Formula & Symmetry & Case & Theory & Remark & Result \\
\hline
ScPd5Si & P4/mmm & neutral missing palladium atom (v_Pd) (12-fold site), 28-atom supercell & HSE06 & - & density of states within about 0.4 eV of the Fermi energy 0.166 states/eV per atom \\
NiSiP2 & P3m1 & - & PET-OMat-S (machine-learned potential) & - & Voigt–Reuss–Hill shear modulus 40.24 GPa; Young's modulus (Voigt–Reuss–Hill average) 106.8 GPa; C11 142.4 GPa; C12 71.59 GPa; C13 72.57 GPa; C33 226.5 GPa \\
InGaSeTe & P3m1 & 2D form, 3-layer slab & LDA & doubtful: the gap is so narrow that the bands may be crossed or inverted & theoretical direct band gap 0.036 eV \\
InGa4As2Sb3 & Cm & P substituting for Sb (next to 4 Ga), 1 in 9 & HSE06 & - & theoretical largest energy gap near the Fermi level 0.439 eV; theoretical E_LUMO − E_HOMO 0.439 eV \\
USeTe & Pnma & - & HSE06 & doubtful: it includes the strain energy of another functional's geometry & formation energy from the elements -1.50 eV atom⁻¹ \\
Eu2PBr(10-10) surface & R-3m & d_slab = 4.9 Å & PBEsol & - & magnetic moment per atom 3.50 μB/atom \\
V2TiMoO8 & Immm & phosphorus replacing oxygen (P_O) (next to 1 Mo, 1 Ti and 1 V), 1 in every 24 substituted & r2SCAN & - & density of states within about 0.4 eV of the Fermi energy 0.274 states/eV per atom; M_tot per cell 11 Bohr magnetons; max. atomic spin moment m_s 1.588 Bohr magnetons \\
CaFePN & P4/nmm & - & r2SCAN & - & V/N 13.3 Å3/atom \\
Ba3Mn2CoO9 & R3m & neutral cobalt antisite on the manganese site (Co_Mn) (site 2 of 2), 30-atom simulation cell, with respect to the elemental phases & r2SCAN & doubtful: the run may have ended in a false, metastable or unconverged electronic or spin state & energy of formation 3.35 eV \\
CoNi7 & Fm-3m & Pd substituting for Ni (next to 12 Ni), 1 in 28 & PBEsol+DMFT & - & largest paramagnetic-state d-shell local moment at long times 1.458 Bohr magnetons; maximum equal-time d-shell moment 1.815 Bohr magnetons \\
Zr5Ru & P4/mmm & Y substituting for Zr (site 3 of 3), 1 in 20 & BEEF-vdW & - & substitution energy E_sub 0.49 eV \\
MgCdZn2Se4 & I-42m & sulfur replacing selenium (S_Se), 1 in every 16 substituted & HSE06 & - & theoretical largest energy gap near the Fermi level 2.429 eV; theoretical E_LUMO − E_HOMO 2.429 eV \\
Cs4TlCl5 & I4 & (110) surface, 22.7 Å film & PBEsol & - & surface energy σ 0.16 J/m^2 \\
MnGa4 & Im-3m & aluminum replacing manganese (Al_Mn), 1 in every 8 substituted & PBEsol & - & density of states within about 0.4 eV of the Fermi energy 0.404 states/eV per atom; spin polarisation in the vicinity of the Fermi level 5.58 %; max. atomic spin moment m_s 0.693 Bohr magnetons \\
RbLaSiC4N8 & I-4 & - & HSE06 & - & theoretical largest energy gap near the Fermi level 5.569 eV; theoretical E_LUMO − E_HOMO 5.569 eV \\
Y6ScInN8 & P2/m & neutral missing yttrium atom (v_Y) (site 3 of 4), 32-atom supercell & HSE06 & - & theoretical largest energy gap near the Fermi level 1.876 eV; theoretical E_LUMO − E_HOMO 0.000 eV \\
LuHf2In5 & Cmmm & - & r2SCAN & - & average distance d_avg from Hf to the 12 nearest atoms 3.172 Å \\
HfTi3Zn8 & P3m1 & neutral Ti vacancy (next to 4 Ti and 12 Zn), 36-atom cell & PBEsol & - & average outward displacement of the defect's nearest neighbors 0.003 Å; maximum host-atom displacement 0.064 Å \\
Sr4SnP(101) surface & P4/mmm & d_slab = 13.1 Å & MS-B86bl & doubtful: it includes the strain energy of another functional's geometry & surface energy σ 0.36 J/m^2 \\
MoB & C2/c & Co substituting for Mo, 1 in 14 & r2SCAN & - & density of states within about 0.4 eV of the Fermi energy 0.437 states/eV per atom \\
DyNi2P2 & I4/mmm & yttrium replacing dysprosium (Y_Dy), 1 in every 5 substituted & PBEsol & - & substitution energy E_sub -0.31 eV \\
Ge5Si11 & P3m1 & neutral Ge vacancy (site 2 of 5), 64-atom cell, Si-rich & r2SCAN & - & energy of formation 2.87 eV \\
TmVO4(100) surface & I4_1/amd & d_slab = 7.1 Å & mTASK & - & max. atomic spin moment m_s 1.880 Bohr magnetons \\
FrLuSe2 & R-3m & - & PET-MAD-S 1.6+D3(BJ) (machine-learned potential) & - & bulk modulus B 35 GPa \\